Computed values

Compound & Space group & Method & Remark & Enthalpy of formation [eV per atom] \\
\hline
monoclinic CsRbHOCl & No. 8 & PBEsol+D3(BJ) & doubtful: it includes the strain energy of another functional's geometry & -1.68 \\
orthorhombic HfNb$_2$B$_4$ & No. 71 & r2SCAN+SOC & - & -0.93 \\
Zr2ScRhCu2Al3 & Amm2 & GGA-PBEsol & - & -0.59 \\
trigonal CsKZn$_2$As$_2$ & No. 164 & GGA-PBEsol & - & -0.43 \\
CrPO5 & P4/n & r2SCAN+rVV10 & - & -2.15 \\
Zr4SO3H4Br4 & R3m & revTPSS & doubtful: it includes the strain energy of another functional's geometry & -1.65 \\
trigonal Sc$_3$UCo$_6$Ge$_2$ & No. 156 & HSE & - & -0.14 \\
monoclinic LaY$_5$As$_3$P$_3$ & No. 8 & HSE & doubtful: it includes the strain energy of another functional's geometry & -1.82 \\
cubic Ti$_3$Si & No. 223 & r²SCAN & - & -0.45 \\
tetragonal Ni$_{10}$PbSiAs$_2$ & No. 139 & HSE & - & -0.21 \\
Hf2Ti3CN4 & I4mm & PET-OMat-S (machine-learned potential) & - & -1.62 \\
monoclinic LaScZn$_8$Ga$_4$ & No. 12 & GGA-PBEsol & - & -0.27 \\